Simulation summary

crystal & symmetry & case & theory & work function [eV] & experiment \\
\hline
CoOs$_2$As$_4$P$_2$(001) surface & P$\bar{1}$, triclinic & spin-restricted & r²SCAN & 5.00 & - \\
YCuSi2 & Cmcm & (131) surface & r²SCAN+rVV10 & 4.36 & - \\
In$_4$Se$_5$(001) surface & I4/m, tetragonal & - & r²SCAN & 4.39 & - \\
LiCu$_2$Zn$_2$Al$_7$(100) surface & P4/mmm, tetragonal & - & r²SCAN & 4.08 & - \\
TaW$_2$Si$_5$(104) surface & P4/mmm, tetragonal & - & r²SCAN & 4.49 & - \\
Zr$_3$C$_2$N(01$\bar{1}$2) surface & P$\bar{3}$m1, trigonal & - & r²SCAN & 3.05 & - \\
TiW$_3$(11$\bar{2}$3) surface & R$\bar{3}$m, rhombohedral & - & r²SCAN & 4.18 & - \\
Nb$_3$BN(2$\bar{1}$$\bar{1}$6) surface & R$\bar{3}$, rhombohedral & - & r²SCAN & 3.88 & - \\
TaP(11$\bar{2}$2) surface & P$\bar{6}$m2, hexagonal & - & r²SCAN & 3.93 & - \\
ZrCu$_6$Ga$_6$(100) surface & Immm, orthorhombic & - & r²SCAN & 4.47 & - \\
La2GeS & I41/amd & (100) surface & r²SCAN & 3.22 & - \\
BiSc5Se4 & Immm & (010) surface & r²SCAN & 3.00 & - \\
Cr$_3$Tc$_2$C$_4$(10$\bar{1}$2) surface & P6$_3$/mmc, hexagonal & spin-restricted & r²SCAN & 4.65 & - \\
Ca2Ir2In & Immm & (001) surface & GGA-PBEsol & 2.11 & - \\
CoTe3 & Pnnm & (001) surface, no spin & r²SCAN+rVV10 & 4.78 & - \\
Ti$_2$CoRu$_2$IrAl$_2$(11$\bar{2}$0) surface & R3m, rhombohedral & spin-restricted & r²SCAN & 4.57 & - \\
Nb$_9$Ge$_2$Sb(10$\bar{1}$1) surface & P$\bar{3}$c1, trigonal & - & r²SCAN & 3.71 & - \\
BaPbTiNbO6 & F-43m & (110) surface & r²SCAN & 2.93 & - \\
TaC(01$\bar{1}$8) surface & R$\bar{3}$m, rhombohedral & - & r²SCAN & 3.65 & TaC (Fm-3m): work function 3.8 eV \\
Ti6ON & P-31c & (11-23) surface & r²SCAN & 3.47 & - \\
AuSbTe$_4$(0001) surface & P$\bar{3}$m1, trigonal & - & r²SCAN+D4 & 4.83 & - \\
FeNi2 & I4/mmm & (001) surface & r²SCAN & 4.38 & - \\
Fe$_2$NiBe$_2$Ga(103) surface & P4/mmm, tetragonal & - & r²SCAN & 4.89 & - \\
Y$_6$Sc$_7$Te$_{14}$(3$\bar{1}$$\bar{2}$4) surface & R$\bar{3}$, rhombohedral & - & r²SCAN & 3.04 & - \\
Ta$_2$BeB$_2$(100) surface & P4/mbm, tetragonal & - & r²SCAN & 4.86 & - \\
Pd$_5$Cd$_2$In$_2$(107) surface & I4/mmm, tetragonal & - & r²SCAN & 4.41 & - \\
L12 Pd3Sn & Pm-3m & (111) surface & r²SCAN & 4.68 & - \\
Zr$_2$C(210) surface & P4$_2$/mnm, tetragonal & - & r²SCAN & 3.46 & - \\
Sc7As4Te3 & R-3m & (0001) surface & GGA-PBEsol & 4.62 & - \\
Cs$_4$MgBi$_2$(100) surface & I4/mcm, tetragonal & - & r²SCAN & 1.60 & - \\
MgPtH & P4/mmm & (101) surface & r²SCAN & 4.42 & - \\
Hf2B2C & R-3m & (01-15) surface & r²SCAN & 4.04 & - \\